Computed values

Compound & Case & Method & Remark & Result \\
\hline
Al$_2$O$_3$/In$_{0.5}$Ga$_{0.5}$As(001) with the substrate ending in a cation plane & O atom (bonded to 3 Al at 1.75 to 1.84 Å; 1.7 Å from the defect's centre; 2.2 Å into the amorphous Al2O3 from the interface) at an O vacancy (charge +2; 1.7 Å into the amorphous Al2O3 from the interface) in a stack & r²SCAN ΔSCF on HSE06 geometries & atoms' shifts narrowly missed their lab check; one small model of the interface; the alloy is an ordered stand-in & O 1s CLS vs. the same atom with the defect absent 2.88 eV \\
amorphous indium gallium zinc oxide with an atomic ratio of In:Ga:Zn = 2:1:2 & O atom (neighbours Ga at 1.88 Å (which has 4 O), Zn at 1.92 Å (3 O), In at 2.06 Å (4 O); 2.83 Å from the defect) at an O vacancy (charge +2; the missing O was bonded to 2 In and 1 Zn; nearest metals In at 2.2 Å, In at 2.3 Å, Zn at 2.5 Å, Zn at 2.9 Å and Ga at 3.5 Å) & LAK ΔSCF on r²SCAN geometries & not checked against measurements; a learned potential made the glass; without the cell's charged background, about 0.2 eV higher per unit of positive charge & O 1s BE shift vs. mean O BE of the defect-free film 0.90 eV \\